DFT results

We ran r²SCAN+rVV10 on a wurtzite Al₀.₆₇Sc₀.₃₃N(0001) film sandwiched between Ti-terminated TiN(111) electrodes under short-circuit conditions (8 cation planes thick, ordered alloy with zigzag chains of the rarer cation, rock-salt TiN strained to fit the film, abrupt single-domain model, polarized from bottom to top, with one added H atom in the layer of cation plane 3 from the bottom, one per 55 Å², neutral cell) (remark: not checked against measurements; the electrode is strained by up to 5.6%) and found that its distance from the added H to the nearest Sc (after relaxation) is 2.61 Å, its distance from the added H to the nearest N (after relaxation) is 1.03 Å and its distance from the added H to the nearest Al (after relaxation) is 2.05 Å.